First-principles data

crystal; symmetry; method; result; expt.
MgO (magnesium oxide); P3m1, no. 156; r2SCAN shifted to the HSE06 gap; "ordinary-ray index of refraction at a wavelength of 589 nm 1.65; index of refraction along c at a wavelength of 589 nm 1.66"; "MgO (Fm-3m): refractive index 1.74 (mean index); MgO (fcc, Fm-3m): refractive index 1.736 (at 589 nm)"
FeNiO₄Sn; Imma, no. 74; r2SCAN+U; "tin electric field gradient (V_zz) 7.95 ×10²¹ V/m²; quadrupole asymmetry parameter for tin 0.98"; -
RuY₂Zn₂; C2/m, no. 12; r2SCAN; "interband ε_2 at 3 eV 12; interband ε_2 at 5 eV 4.9"; -
As₃La₂Ni₄P; P4̄m2, no. 115; r2SCAN; bulk modulus K 126 GPa; -
In₂S₄Sc; Imma, no. 74; r2SCAN; ρλ figure of merit along the worst transport axis 27.7 ×10⁻¹⁶ Ω m²; -
Ba₂F₂Po; I4/mmm, no. 139; r2SCAN shifted to the HSE06 gap + spin-orbit coupling; "n_∞ 2.16; high-frequency dielectric constant 4.67; real part of the complex refractive index at 589 nm 2.35; Δn(λ → ∞) 0.126; optical anisotropy Δn (589 nm) 0.226; photon energy at which the direct absorption coefficient reaches 1 μm⁻¹ 2.40 eV"; -
sulvanite copper niobium sulfide; -; HSE06; theoretical bandgap energy 2.63 eV; -
OPtTi₃; Cmcm, no. 63; r2SCAN; "N_3d(E_F) of Ti in states/(eV·Ti atom) 0.94; N_5d(E_F) of Pt in states/(eV·Pt atom) 0.29; N_2p(E_F) of O in states/(eV·O atom) 0.044"; -